Calculated properties

step in which adsorbed Al(CH₃)₂ and adsorbed ScI₃ react to give adsorbed Al(CH₃)₂I and adsorbed ScI₂ on Al/Sc-terminated Al₃Sc(111)
functional: harmonic transition-state theory on rev-vdW-DF2
remark: this method missed its lab check on barriers; the saddle is only one stage's, and another may be higher; the barrier may be too low, as DFT didn't follow the whole path; DFT didn't follow the whole path
log10 of the forward rate constant in s⁻¹ at 200 °C, per site at unit coverages: 2.6
log10 of the forward rate constant in s⁻¹ at 300 °C, per site at unit coverages: 4.6
log10 of the forward rate constant in s⁻¹ at 400 °C, per site at unit coverages: 5.9
log10 of the backward rate constant in site⁻¹ s⁻¹ at 300 °C and unit coverages: 13.1

B–N bond cleavage in adsorbed BN, leaving B* and N*, on TaSi₂(10-12) with Si termination
functional: harmonic transition-state theory on r2SCAN+rVV10//rev-vdW-DF2
remark: the same calculation in rev-vdW-DF2 missed its lab check on barriers
base-10 logarithm of the forward reaction rate constant in s⁻¹ at 200 °C: 3.5
base-10 logarithm of the forward reaction rate constant in s⁻¹ at 300 °C: 5.1
base-10 logarithm of the forward reaction rate constant in s⁻¹ at 400 °C: 6.3

the gas-phase reaction Nb(CH3)3Cl2 → Nb(CH2)(CH3)Cl2 + CH4
functional: r2SCAN+rVV10//PBE0-D3(BJ)
remark: the same calculation in ωB97M-V missed its lab check on main-group barriers
activation enthalpy of an individual reaction step at 298 K: 140.1 kJ/mol

methylated amorphous SiO2 (a model of SiOCH), with 2.8 Si-CH3 and 1.4 OH per nm², reaction C4H12NSi* + H2 → C4H13NSi + H* at a full inhibitor layer of bis(dimethylamino)dimethylsilane (bound by SiMe2(NMe2)2 + H* → SiC4H12N* + C2H7N; 0.7 per nm²), 1.45 nm² cell, gas at 10 Pa
functional: transition-state theory on optB88-vdW//r2SCAN+rVV10
remark: r2SCAN+rVV10 missed its lab check on layers' densities and losses; one patch of a glass that a learned potential made; the slab may have a lower form
log10 of the net turnover frequency in s⁻¹ at 150 °C, neglecting competing reactions: -28.0
log10 of the net turnover frequency in s⁻¹ at 250 °C, neglecting competing reactions: -22.2
log10 of the net turnover frequency in s⁻¹ at 350 °C, neglecting competing reactions: -18.3
log10 of the net turnover frequency in s⁻¹ at 450 °C, neglecting competing reactions: -15.4

wurtzite GaN with Mg on 12.5% of the cation sites and compensating vacancies on 4.17% of the N sites, stress-free, one quasi-random Ga42Mg6N46 cell, lowest unconstrained path found for polarization reversal in 48 formula units
functional: HSE06 on r2SCAN+rVV10 geometries
calculated band-gap energy (at the transition state): 1.49 eV

Zn solute at the (10-13)[1-210] STGB in hcp Ru, substitutional solute on the Ru site, 1.5 atoms nm⁻²
functional: r2SCAN + Landauer transport
remark: this method missed its lab check on pure metals' clean boundaries; may not be converged
change in specific resistance relative to the clean grain boundary: 0.079 fΩ m²
RA: 0.397 fΩ m²
average reflection probability R: 41.2 %
G/A (Landauer): 1.037 ×10¹⁵ S/m²

Σ3 (110)‖(114)[1-10] asymmetric tilt grain boundary in CsCl-type IrAl
functional: LAK + Landauer transport
remark: the same calculation in r2SCAN missed its lab check on pure metals' clean boundaries
RA: 12.6 fΩ m²
mean electron reflection probability for incidence from the (110) grain: 77.9 %
mean electron reflection probability for incidence from the (114) grain: 78.1 %
G/A (Landauer): 0.06215 ×10¹⁵ S/m²

InGaZnO4 (P2/m), Li on Zn's site, with its cations ordered, net spin 1 μB at charge 0 and 0 μB at charge -1
functional: r2SCAN meta-GGA
remark: depends on the cell's size; such energies were too low in their lab check
vertical emission energy for recombination of a conduction band electron with the defect in charge state 0: 1.39 eV
vertical hole photoionization energy of the defect in charge state 0: 0.40 eV

Co native oxide surface model: wurtzite CoO(0001), 5.7 OH/nm², all bridging, reaction Ru(tmm)(CO)3 → Ru(tmm)(CO)2* + CO (Ru(tmm)(CO)3 = tricarbonyl(trimethylenemethane)ruthenium) at a full inhibitor layer of acetylacetone (enol) (bound by Hacac + OH* → C5H7O2* + H2O; 2.8 per nm²), less one molecule per cell,, surface cell area 1.40 nm², p = 10 Pa
functional: transition-state theory on r2SCAN+rVV10
remark: not checked against measurements; from a constrained structure, not a true saddle; with estimated vibrations
log10 of the net turnover frequency in s⁻¹ at 150 °C, neglecting competing reactions: -13.9
log10 of the net turnover frequency in s⁻¹ at 250 °C, neglecting competing reactions: -11.3
log10 of the net turnover frequency in s⁻¹ at 350 °C, neglecting competing reactions: -9.6

α-Al₂O₃, interstitial cobalt (Coᵢ), net magnetization 0 μB (q = -1), 1 μB (q = -2)
functional: DD-r2SCAN
remark: a lower electronic state was found; one vibration describes it poorly; such values missed their lab check
HR factor, q = -1, starting at the q = -2 geometry: 89
effective vibrational quantum ħΩ at charge -1 along the generalized coordinate Q between charge states -1 and -2: 35 meV
effective vibrational quantum ħΩ at charge -2 along the generalized coordinate Q between charge states -1 and -2: 41 meV

unsupported (001) nanosheet comprising 4 cationic layers of t-Hf₀.₅Zr₀.₅O₂ (P42/nmc), Miller indices referred to a 3.6 × 3.6 × 5.2 Å cell, alternating Hf and Zr planes, 2 O each replaced by 2 F per surface per 26 Å² cell
functional: LDA on r2SCAN+rVV10 geometries
remark: not checked against measurements
energy of the uncleaved crystal above the bulk monoclinic phase (space group P21/c): 84.5 meV per cation

(Mg, O)-codoped zb-GaN (Mg on 8.33% of cation sites, O on 8.33% of anion sites), zero stress, one Ga₄₄Mg₄N₄₄O₄ special quasirandom structure (SQS)
functional: HSE06 on r2SCAN+rVV10 geometries
remark: not checked against measurements
E − E_wz: 13.4 meV per formula unit

the gas-phase reaction H2O + Si(OH)3(Si(OH)3) → SiH(OH)3 + Si(OH)4, second reactant: a molecular model of an oxygen vacancy, which is an Si-Si bond; surface modeled: silica
functional: r2SCAN-D4//ωB97X-D3(BJ)
remark: not checked against measurements
enthalpy barrier at 298 K with respect to the free reactants on the singlet potential energy surface: 111.7 kJ/mol

gas-phase reaction CHF3 → CHF2 + F
functional: a collision-limit estimate on r2SCAN-D4//PBE0-D3(BJ)
remark: not checked against measurements
log10 of the upper limit to the high-pressure-limit rate constant (s⁻¹) at 200 °C: -38.5
log10 of the upper limit to the high-pressure-limit rate constant (s⁻¹) at 300 °C: -28.6
log10 of the upper limit to the high-pressure-limit rate constant (s⁻¹) at 400 °C: -21.7

hexagonal La2O3 (P-3m1), Sb on La's site, in its lowest form at each charge
functional: DD-r2SCAN
remark: not checked against measurements
relaxation volume in charge state 0: -1.3 Å3
formation energy sensitivity to equibiaxial tensile strain in the (001) plane for the defect with charge 0, ∂E_form/∂ε: 45 meV/%
strain derivative of the defect formation energy under uniaxial tension along [100], charge state 0: 9 meV/%

dissociative attachment process e + InH₃(C₂H₄) → H⁻ + InH₂(C₂H₄) in the gas phase
functional: B2GP-PLYP-D3(BJ)//ωB97X-D3(BJ)
remark: not checked against measurements
reaction threshold energy from thermochemistry at 0 K: 2.41 eV